Computed values

[PET-MAD-S 1.6 (machine-learned potential)] monoclinic ordered BaHf0.5Zr0.5Sb2 (P2/m): minimum optical phonon frequency ω_min at the Γ point (imaginary modes negative) = 37.39 cm⁻¹